r2SCAN run on (010)-oriented SrZnSb2 surface (Pnma), 10.9 Å film finished: work function = 3.96 eV
r2SCAN run on (110)-oriented Zr5Ti4Ir4 surface (I4/m), 14.9 Å film finished: surface energy per unit area = 2.20 J m⁻²
PET-MAD-S 1.6 (machine-learned potential) run on Pb2SeTe (Pm), Te-site Bi (Bi_Te) (site 3 of 3), 1 in 6 finished: substitution energy = 1.33 eV
PBEsol run on Ta7Mo (Pmmm), Ta-site W (W_Ta) (site 4 of 5), 1 in 28 finished: DOS near EF (about ±0.4 eV) = 1.122 states/eV per atom